Computed values

| crystal | space group | functional | mean Rh-site bond distance (CN = 10) [Å] |
|---|---|---|---|
| RhCuAl<sub>4</sub> | C2/m, no. 12 | r2SCAN | 2.665 |